Crystal & Symmetry & Method & Total magnetic moment per atom [μB/atom] \\
\hline
VPd15Bi4 & P4/mmm & r2SCAN meta-GGA & 0.12 \\
sodium tetrachloroferrate (NaFeCl$_4$) & P2$_1$2$_1$2$_1$ & r2SCAN+U+rVV10 & 0.00 \\
Co$_4$CaB & P6/mmm & r2SCAN meta-GGA & 0.00 \\
Fe4Pt5Al & P4/mmm & r2SCAN meta-GGA & 1.44 \\